Simulation summary

CaCu3S3 (R-3), neutral S interstitial, 28-atom cell, from the pure elements
functional: TM
remark: doubtful: it includes the strain energy of another functional's geometry
formation energy E_f: 0.96 eV

monoclinic CdAtCl (C2)
functional: DFT (PBEsol)
ΔE_mix vs. I-42d CdAt2 and I-42d CdCl2: 5.995 meV/atom

YCu4P2 (P42/mnm), (001) surface, 7.5 Å film
functional: optB86b-vdW
remark: doubtful: it includes the strain energy of another functional's geometry
E_surf: 1.45 J/m²

hexagonal CrIr intermetallic (P-6m2), (11-20)-oriented surface, 6.6 Å film
functional: r²SCAN+rVV10
remark: doubtful: the cells may be in different spin or electronic states, so their differences needn't come from the stated change
E_surf: 3.66 J/m²

monoclinic Y2Cr2CSi2(100) (C2/m), 12.8 Å film
functional: DFT (r2SCAN)
remark: doubtful
electron work function: 3.70 eV

hexagonal Co6SiGe2 (P-62m), As_Ge, 1 in 6
functional: r²SCAN+rVV10
remark: doubtful: it includes the strain energy of another functional's geometry
ΔE_sub: 0.14 eV

fergusonite LaNbO4(110) (C2/c), 9.8 Å film
functional: DFT (PBEsol)
E_surf: 0.98 J/m²

Ga2AlAs3 (C2)
functional: vdW-DF3-opt2
remark: doubtful: it includes the strain energy of another functional's geometry
E_form: -0.37 eV atom⁻¹

orthorhombic BaAu2SiS2Se2 (P21212)
functional: MACE-MPA-0 (machine-learned potential)
E_form: -0.80 eV atom⁻¹

orthorhombic FePtCu intermetallic (Imm2), (100)-oriented surface, 5.4 Å film
functional: hybrid DFT (HSE06)
electron work function: 4.45 eV

MgPb3Sn2Se6 (P3m1), Bi substituting for Pb (site 2 of 3), 11.1% Bi
functional: DFT (LDA)
theoretical gap between the highest occupied and lowest unoccupied levels: 0.000 eV

Sc3ZrCo8 (R3m), neutral Co vacancy (site 2 of 4), 36-atom cell, from the pure elements
functional: DFT (LDA)
remark: doubtful: it includes the strain energy of another functional's geometry
formation energy E_f: 2.30 eV